La6O6SeS2 [P-31m], on the lattice of Yb6O6SeS2; PBEsol; shear modulus (Hill average) 52.05 GPa; Young's modulus (Hill average) 146.8 GPa; elastic constant C11 340.8 GPa; elastic constant C12 269.6 GPa; elastic constant C13 225.3 GPa